Within PBEsol, MgCd3Se3Te [Pmm2] (+1% biaxial strain in the (001) plane) is found to have an average volume per atom of 23.4 Å3/atom.